Calculated properties

Compound & Symmetry & System & Method & Result \\
\hline
BaSrCa2Sb2O & I4mm & -3.6% biaxial strain in the (001) plane & rSCAN & strain energy per atom 27.86 meV atom⁻¹; avg. in-plane stress (+ = tension) -4.337 GPa \\
CuInGeS4 & I-4 & ε_biax = +2% in the (100) plane & SevenNet-l3i5 (machine-learned potential) & strain energy per atom 3.005 meV atom⁻¹; avg. in-plane stress (+ = tension) 1.026 GPa \\
pyroxene-type BiGaO3 & - & +2.4% uniaxial deformation along [001] & PBEsol & strain energy per atom 1.548 meV atom⁻¹; uniaxial normal stress (compression negative) 1.494 GPa \\
Ag2ZnSiSSe3 & Cm & ε_biax = -2.4% in the (100) plane & PBEsol & strain energy per atom 7.938 meV atom⁻¹; avg. in-plane stress (+ = tension) -2.230 GPa \\